First-principles data

r2SCAN+rVV10 gives the reaction SiH4(g) → SiH3* + H* (dissociative adsorption) at the two atoms of one dimer (bare Ge and bare Ge) on otherwise H-covered Si(001)-2×1 (2.36 nm² cell) (remark: not checked against measurements) a pre-reaction adsorption energy, negative when bound of -0.31 eV and an E(product) − E(separated reactants) of -1.83 eV. RPBE//r2SCAN+rVV10 gives the reaction O-TaCl4* + BH3 → O-TaHCl3* + BH2Cl (ligand swap with a co-reactant; following O-H* + TaCl5 → O-TaCl4* + HCl; the grafted Ta is bonded to one O and one OH of the surface) on α-cristobalite SiO$_2$(101) with single silanols (one OH per surface Si) at 4.9 per nm² (1.63 nm² cell) (remark: not checked against measurements) a pre-reaction adsorption energy, negative when bound of -0.45 eV, a reaction energy from separated reactants to separated products of -0.13 eV, a reaction energy at the most stable site found, from separated reactants to separated products of -0.04 eV, an energy change from separated reactants to products still adsorbed on the surface of -0.02 eV and a desorption energy of the volatile product of -0.11 eV. RPBE//r2SCAN+rVV10 predicts that the etch step (*Si)GeH3 + H2O(g) → *SiH + GeH3(OH)(g) (H2O breaking the last Ge-Si back bond) on Si(111), with one H on each top Si atom (1.15 nm² cell) (remark: not checked against measurements) has an initial-state adsorption energy E$_{ad}$ (negative for binding) of 0.05 eV, a reaction energy from separated reactants to separated products of 0.18 eV, a relative energy of the adsorbed product state (separated reactants = 0) of 0.28 eV and an E$_{des}$ of the gaseous product of -0.10 eV. r2SCAN+rVV10 gives the reaction Si2H6(g) → Si2H5* + H* (dissociative adsorption) at the two atoms of one dimer (bare Ge and bare Ge) on clean Ge(001)-2×1, strained by −3.0% in its plane (2.41 nm² cell) (remark: not checked against measurements) a pre-reaction adsorption energy, negative when bound of -0.52 eV and an E(product) − E(separated reactants) of -1.76 eV. rev-vdW-DF2//r2SCAN+rVV10 predicts that the reaction AsH3(g) → AsH2* + H* (dissociative adsorption; AsH2 goes to the Si atom and H to the C atom) at the two atoms of one dimer (bare Si and bare C) on clean Si(001)-2x1 (2.36 nm² cell) (remark: not checked against measurements) has a pre-reaction adsorption energy, negative when bound of -0.55 eV and an E(product) − E(separated reactants) of -2.40 eV.